Calculated properties

| Compound | Case | Method | Remark | Result |
|---|---|---|---|---|
| amorphous In-Ga-Zn oxide (In:Ga:Zn = 4:1:1) | 102 O atoms, defect-free, quenched sample 7 | HSE06 on r²SCAN geometries | such values missed their lab check; a learned potential made the glass | all-site mean magnitude of C_Q (e²qQ/h) for ¹⁷O 3.76 MHz; ⟨abs(C_Q)⟩ of ¹⁷O over the 45 sites with 3 metal–O bonds each 5.01 MHz; ⟨abs(C_Q)⟩ of ¹⁷O over the 57 sites with 4 metal–O bonds each 2.77 MHz |
| amorphous In-Zn oxide (In:Zn = 1:5) | 78 O atoms, defect-free, quenched sample 4 | HSE06 on r²SCAN geometries | such values missed their lab check; a learned potential made the glass | all-site mean magnitude of C_Q (e²qQ/h) for ¹⁷O 2.58 MHz; ⟨abs(C_Q)⟩ of ¹⁷O over the 4 sites with 3 metal–O bonds each 4.15 MHz; ⟨abs(C_Q)⟩ of ¹⁷O over the 72 sites with 4 metal–O bonds each 2.51 MHz |
| amorphous gallium-zinc oxide (2:1 Ga:Zn) | 96 O atoms, undefected host, quenched structure no. 8 | HSE06 on r²SCAN geometries | such values missed their lab check; a learned potential made the glass | all-site mean magnitude of C_Q (e²qQ/h) for ¹⁷O 5.01 MHz; ⟨abs(C_Q)⟩ of ¹⁷O over the 87 sites with 3 metal–O bonds each 5.23 MHz; ⟨abs(C_Q)⟩ of ¹⁷O over the 7 sites with 4 metal–O bonds each 2.62 MHz |